Computed values

Task: estimate the HSE06 result for a defect pair of interstitial hydrogen and a substitutional aluminum impurity at the zirconium site (H_i–Al_Zr) in baddeleyite (zirconium dioxide) (charge -1, spin 1/2, about C1 symmetry, nucleus: Zr with 7 O at 2.08 to 2.25 Å, 3.31 Å from the atom with the most spin) (remark: not checked against measurements; this charge is never the stable one).
Answer: quadrupole interaction constant eQV_zz/h for zirconium-91 -17.3 MHz and quadrupole asymmetry parameter 0.17